First-principles data

Pt₂S₂Se₃SnTe, two-dimensional crystal | DFT-PBEsol | enthalpy of mixing from the two-dimensional end members SnPt₂S₂Se₄ and SnPt₂S₂Te₄ of the same structure type 6.062 meV/atom